DFT results

antipolar orthorhombic (Pbca) Hf0.5Zr0.5O2 with Ba on 3.12% of the cation sites and W on 3.12% of the cation sites, stress-free, one quasi-random Hf15Zr15BaWO64 cell
functional: r²SCAN+rVV10
mean Bader charge of Ba: 1.54 e
mean Bader charge of Hf: 2.73 e
mean Bader charge of Zr: 2.69 e
mean Bader charge of W: 3.13 e
mean Bader charge of O: -1.34 e

barium-doped Hf<sub>0.75</sub>Zr<sub>0.25</sub>O<sub>2</sub>, antipolar orthorhombic phase (Pbca), 3.12% of cation sites doped, 1.56% of oxygen sites vacant as compensation, fully relaxed Hf<sub>23</sub>Zr<sub>8</sub>BaO<sub>63</sub> supercell, one special quasi-random structure
functional: r²SCAN+rVV10
mean Bader charge of Ba: 1.53 e
mean Bader charge of Hf: 2.73 e
mean Bader charge of Zr: 2.68 e
mean Bader charge of O: -1.36 e

polar orthorhombic (Pca21) Hf<sub>0.25</sub>Zr<sub>0.75</sub>O<sub>2</sub> with Ba on 3.12% of the cation sites and compensating vacancies on 1.56% of the O sites, fully relaxed Zr<sub>24</sub>Hf<sub>7</sub>BaO<sub>63</sub> supercell, one special quasi-random structure
functional: r²SCAN+rVV10
mean Bader charge of Ba: 1.53 e
mean Bader charge of Zr: 2.68 e
mean Bader charge of Hf: 2.73 e
mean Bader charge of O: -1.35 e